First-principles data

## NO adsorbed on Pt(111)
rev-vdW-DF2 results
shortest bond from adsorbate N to surface Pt: 2.07 Å
N-O bond length within the adsorbate: 1.21 Å